First-principles data

Nb5TaTiN7 [I4mm, tetragonal], pressurized to 2 GPa; GGA-PBE; theoretical band gap 0.00 eV
Ti2GeSi3 [C2]; vdW-DF-cx; theoretical band gap 0.00 eV
Zr5HfN6 [P-6m2, hexagonal], under biaxial strain of -2.4% in the (11-20) plane; GGA-PBE; density of states within about 0.4 eV of the Fermi level 0.244 states/eV per atom; energy relative to the unstrained cell 25.40 meV/atom; mean in-plane stress, positive in tension -14.27 GPa
PtZr3S8 [R-3m, rhombohedral], under biaxial strain of -3% in the (11-20) plane; GGA-PBE; energy relative to the unstrained cell 11.02 meV/atom; mean in-plane stress, positive in tension -2.592 GPa
PdCoPt3Ni3 [P-4m2]; DFT-LDA; volume 12.5 Å³/atom
L10 NiCu [P4/mmm], -0.8% biaxial strain in the (001) plane; DFT-LDA; theoretical band gap 0.00 eV
ScMn2BiO6 [R3, rhombohedral], under biaxial strain of -2.4% in the (0001) plane; GGA-PBE; net moment 0.80 μB/atom
VInSr2O6 [Fm-3m, cubic], lattice fixed to that of Sr2InTaO6; GGA-PBEsol (remark: doubtful); hole mass (harmonic mean over directions) 1.266 m_e